We ran LDA+U on ordered Li$_{2}$TiSi$_{0.5}$Ge$_{0.5}$O$_{5}$ in P$\bar{4}$m2 and found that its harmonic average of the effective mass of holes over crystal directions is 1.496 m0.
We ran PBE+D3(BJ) on ordered Cs$_{2}$HgTe$_{1.5}$S$_{0.5}$ in Pm (remark: doubtful) and found that its harmonic average of the effective mass of holes over crystal directions is 1.853 m0.